According to SevenNet-l3i5 (machine-learned potential), NbP [I41md] has a volume per atom of 16.1 Å3/atom.
According to GGA-PBE, SnGeSeTe [R3m] (+1% biaxial strain in the (11-20) plane) has a volume per atom of 28.6 Å3/atom.